According to HSE06, Ga6Sb3Se2S (space group C2/m, #12) (remark: doubtful: the cell and its end members may not have kept one structure) has an enthalpy of mixing ΔH_mix from the R-3m end members Ga2SbSe and Ga2SbS of 1.131 meV atom⁻¹.